According to r²SCAN+rVV10, monoclinic Bi₂Y₆SbSe₃ (#12) has a calculated band gap with spin-orbit coupling of 0.00 eV.

At the DFT-r2SCAN level, tetragonal ZnCuPtMg (#119) shows a formation energy of -0.5 eV/atom.

At the DFT-r2SCAN level, PbPaF6 (Fm-3m) shows a volume of 25 Å³/atom.

At the DFT-r2SCAN level, ZrHg3 (Pm-3m) (remark: metallic, and in good metals electrons carry most of the heat) shows an electronic thermal conductivity by Wiedemann Franz at 300 K of 19 W/(m K), a bulk over shear modulus of 4.44, a longitudinal sound speed of 3.03 km/s, a transverse sound speed of 1.26 km/s, a mean sound speed of 1.43 km/s, a Debye temperature of 153 K and a minimum lattice thermal conductivity of 0.40 W/(m K).

At the r²SCAN+rVV10 level, rhombohedral VU₃K₃Se₈ (#166) shows a spin polarisation of current of 100 %.

At the r²SCAN+rVV10 shifted to the HSE06 gap level, tetragonal LaNaSe₄ (#125) shows a calculated onset above band gap of 0.85 eV, an onset of direct absorption at 10 per μm of 2.72 eV, a direct absorption at 589 nm of 0.00 per μm and an efficiency of an ideal solar cell 0.5 μm thick by direct absorption of 9.4 %.

According to DFT-r2SCAN, CsOsO4 (I41/a) has a hole mass (in the ab plane) of 12 m_e.

According to DFT-HSE06, cubic ordered In₀.₇₅Al₀.₂₅Sb (#215) has a calculated band gap of 0.8 eV.

At the DFT-HSE06 level, monoclinic IrY₃I₃ (#11) shows a calculated band gap of 0.0 eV.

According to DFT-r2SCAN, orthorhombic Sc₅Ge₂Se₂ (#64) has an electrons per atom (filled shells, Se 4p) of 4.7 and a band centre from the Fermi level (filled shells, Se 4p) of -5.06 eV.

At the DFT-r2SCAN level, rhombohedral Nb₃SbP₆O₂₄ (#146) shows a bulk over shear modulus of 1.82, a longitudinal sound speed of 5.32 km/s, a transverse sound speed of 3.00 km/s, a mean sound speed of 3.33 km/s, a Debye temperature of 407 K and a minimum lattice thermal conductivity of 1.1 W/(m K).

According to DFT-r2SCAN, Fe2ZrSi (Fm-3m) has an electron effective mass of 1.70 m_e.

At the DFT-r2SCAN level, monoclinic Mn₂Y₂B₂C (#12) shows a permittivity at 633 nm (ε1) of 5.9 and a permittivity at 633 nm (ε2) of 16.

According to DFT-r2SCAN, rhombohedral Sc₃Na₄SbSe₈ (#166) has an energy above hull of 12 meV/atom, a cohesive energy of 4.01 eV/atom, a density of 4.29 g/cm³ and a formation energy with spin-orbit coupling of -1.556 eV/atom.

At the DFT-r2SCAN level, Fr2RbAmF6 (R-3m) shows a site moments (Am) of 5.37 μB.

According to DFT-r2SCAN, cubic Os₂Th (#227) has a calculated band gap with spin-orbit coupling of 0.00 eV.